Computed values

Compound	Symmetry	Functional	Calculated E$_g$ [eV]
BiTi$_2$O$_6$	C2/c	r2SCAN+rVV10	1.32